LiAl₂ (space group Fm3̄m, No. 225)
functional: PBEsol
computed band gap E_g: 0.00 eV

HfTeS₄ (space group C2/m, No. 12)
functional: rev-vdW-DF2
remark: without LO-TO splitting
ω_max(Γ): 315 cm^-1

GaBiIn2S6 (space group Cm)
functional: HSE06+D3(BJ)
average electron effective mass: 0.59 m_e

ZnLaPtAu (space group R3m)
functional: LDA
electronic density of states near the Fermi level (within about 0.2 eV): 0.454 states/eV per atom
average electron speed at the Fermi level: 6.132 10⁵ m/s

ordered CdTe₀.₂₅S₀.₇₅ (space group P4̄3m, No. 215)
functional: r2SCAN
ΔE_f: -0.73 eV per atom

RbKS (space group P4/nmm)
functional: SevenNet-0+D3(BJ) (machine-learned potential)
bulk modulus: 19 GPa

ordered Hf₀.₅Ti₀.₅SiO₄ (space group C222, No. 21), uniaxially strained by -2.25% along [010]
functional: PBEsol
V/N: 10.6 Å³/atom

NaAuICl (space group R3m, No. 160)
functional: optPBE-vdW
remark: without LO-TO splitting
ω_max(Γ): 283 cm^-1

In4AlSb5 (space group R3m)
functional: PET-OMat-S (machine-learned potential)
G_VRH: 17.91 GPa
isotropic Young's modulus in the Voigt–Reuss–Hill (VRH) scheme: 46.89 GPa
single-crystal elastic constant C11: 68.84 GPa
single-crystal elastic constant C12: 29.98 GPa
single-crystal elastic constant C13: 23.66 GPa
single-crystal elastic constant C33: 76.71 GPa

Al₅GaSn (space group P4/mmm, No. 123)
functional: LDA
computed band gap E_g: 0.00 eV

ordered W₀.₅Mo₀.₅O₂ (space group R3m, No. 160)
functional: TASK
hole eff. mass (directional harmonic avg.): 0.494 m_e

tin diselenide (SnSe₂) (space group P2₁, No. 4)
functional: HISS
computed lowest direct band-gap energy E_dir: 2.326 eV
measured: SnSe2 (CdI2 type, P-3m1): smallest direct gap = 1.62 eV (single crystal, 300 K, forbidden direct transitions, optical absorption edge)